| Crystal | Symmetry | Case | Functional | Remark | Result | experiment |
|---|---|---|---|---|---|---|
| PbSi<sub>3</sub>C<sub>4</sub> | P-43m | - | r²SCAN | - | crystal density 5.90 g/cc; decomposition energy ΔE<sub>d</sub> (compound minus competing phases) 520 meV atom⁻¹; crystal binding energy relative to isolated atoms 5.61 eV atom⁻¹ | - |
| ordered Hf<sub>0.25</sub>Ti<sub>0.75</sub> | P6<sub>3</sub>/mmc | - | r²SCAN | - | magnetization M 0.00 Bohr magnetons per atom | - |
| PrGaO3 | R-3c | ion: H, by: interstitial, directions: 3 | HSE06 (on a learned potential's structures, which DFT didn't relax again where its forces were small, with any size correction from that potential's own relaxations, and in HSE06's lattice) | here with no correction for the supercell's size | energy barrier for interstitial hydrogen migration in three dimensions with the HSE06 hybrid functional 0.45 eV | - |
| Cd<sub>2</sub>RbCsBrCl<sub>5</sub> | Pmc2<sub>1</sub> | - | HSE | - | calculated minimum direct energy gap 3.13 eV; calculated energy gap including spin-orbit interaction 3.09 eV | - |
| Bi<sub>2</sub>Li<sub>2</sub>RbSbTe<sub>3</sub>Se<sub>3</sub> | Cm | - | r²SCAN+rVV10 | - | volume 31.7 Å³ per atom | - |
| Rb2TlAsO3 | P213 | - | r²SCAN | - | calculated minimum direct energy gap 2.50 eV | - |
| Ba4PbAcIn2O10 | P4/mmm | - | GGA-PBEsol | - | volume 17.3 Å³ per atom | - |
| Pt<sub>4</sub>Ni<sub>2</sub>Si<sub>3</sub> | I4/mmm | - | r²SCAN | - | volume 14.3 Å³ per atom | - |
| Ba2Pd3PtTl2In2 | P-4m2 | (113) surface | r²SCAN | - | E<sub>surf</sub> 0.72 J/m^2 | - |
| Zn<sub>8</sub>Be<sub>8</sub>Ge<sub>15</sub>OsN<sub>32</sub>(101) | P-4 | - | r²SCAN | may be polar | E<sub>surf</sub> 1.93 J/m^2 | - |
| Sn3SiO5 | Cc | - | r²SCAN | - | volume 16.9 Å³ per atom | - |
| Zn5I2O12 | R3 | (0001) surface | r²SCAN | may be polar | E<sub>surf</sub> 0.68 J/m^2 | - |
| CrLi<sub>2</sub>O<sub>4</sub> | R-3 | - | HSE | - | calculated VBM–CBM gap 4.40 eV | - |
| Al<sub>6</sub>Gd<sub>5</sub>LaO<sub>18</sub> | P321 | - | r²SCAN | - | volume 10.4 Å³ per atom | - |
| OsCa<sub>15</sub>O<sub>16</sub> | Im-3m | - | r²SCAN | - | ΔE<sub>f</sub> -2.99 eV atom⁻¹ | - |
| AlZr<sub>3</sub>Ge<sub>2</sub>Si<sub>3</sub>(310) | Fdd2 | - | r²SCAN | - | E<sub>surf</sub> 1.35 J/m^2 | - |
| BaSrIr | R-3m | (01-12) surface | r²SCAN+rVV10 | - | E<sub>surf</sub> 0.57 J/m^2 | - |
| TiPt2Zn | P4/mmm | - | r²SCAN | - | shear modulus 64 GPa; Young's modulus 173 GPa | - |
| PbC<sub>2</sub>O<sub>6</sub> | Pa-3 | - | r²SCAN | - | calculated minimum direct energy gap 2.48 eV | - |
| Zr7C6 | R-3m | - | r²SCAN | the magnetic order is undecided | maximum magnetic moment on an individual atom 0.16 μ_B; saturation magnetic polarisation J<sub>s</sub> 0.00 T; absolute value of the spin polarization at E<sub>F</sub> 0.00 %; E(lowest non-FM order) − E(FM) -2 meV per magnetic atom | - |
| Bi2GeTe5 | P-1 | - | r²SCAN+rVV10 | - | bulk modulus B<sub>0</sub> 31 GPa | - |
| MoSnO<sub>4</sub>(201) | P2<sub>1</sub>3 | - | r²SCAN | - | E<sub>surf</sub> 0.24 J/m^2 | - |
| KMoTe2 | No. 2 | - | HSE | - | calculated VBM–CBM gap 1.13 eV | - |
| W<sub>2</sub>TaAl<sub>2</sub>LiN<sub>6</sub> | Cmcm | - | HSE | - | bulk modulus K at the HSE06 level 311 GPa; G<sub>HSE06</sub> 238 GPa; E (HSE06) 570 GPa | - |
| MgAs2O6 | C2/c | - | HSE | - | ΔE<sub>f</sub> -1.65 eV atom⁻¹ | - |
| Hg4GeTe5 | P21 | - | r²SCAN+rVV10 | - | ΔE<sub>f</sub> -0.07 eV atom⁻¹ | - |
| rock-salt BaTe(100) | Fm-3m | atoms: as cut | r²SCAN+rVV10 | - | semi-local DFT ionization potential (IP) 4.37 eV; EA (semi-local DFT) 2.45 eV | BaTe (cubic, Fm-3m): ionisation energy = 4.8 eV (298 K, photoelectric threshold), electron affinity = 1.43 eV (298 K) |
| K<sub>3</sub>NaTe<sub>2</sub>O<sub>6</sub> | P-3 | - | HSE | - | calculated VBM–CBM gap 4.52 eV | - |
| MoTaTe<sub>4</sub> | Pmma | - | r²SCAN+D4 | - | crystal density 8.21 g/cc; decomposition energy ΔE<sub>d</sub> (compound minus competing phases) 22 meV atom⁻¹; DOS at the Fermi level 0.51 per eV per atom | - |
| YNaCs<sub>2</sub>Br<sub>6</sub> | R-3m | - | r²SCAN | - | magnetization M 0.00 Bohr magnetons per atom | - |
| CoMgGe | P4/nmm | - | r²SCAN | - | volume 15.2 Å³ per atom | - |
| Nb<sub>2</sub>Ca<sub>7</sub>O<sub>12</sub> | R32 | - | MS2 | - | crystal density 3.86 g/cc | - |